Computed values

SevenNet-l3i5 (machine-learned potential) run on CGaGeV in R3m, no. 160 finished: volume per atom = 15 Å^3/atom